Computed values

| crystal | system | method | remark | Zr-O bond length (min) [angstrom] | Zr-O bond length (max) [angstrom] | Zr(surface)-F(adsorbate) bond distance [angstrom] |
|---|---|---|---|---|---|---|
| OH-terminated m-ZrO2(-111) (4.5 bridging OH nm⁻²) | surface Zr atom (bonded to 6 O, and to F of the adsorbate; 1.5 Å below the adsorbate-free surface's top heavy atom; one of 2 alike) beside intact adsorbed SiF4, coverage 0.75 per nm² | r2SCAN+rVV10 | a bond of the surface opens | 2.03 | 2.29 | 2.38 |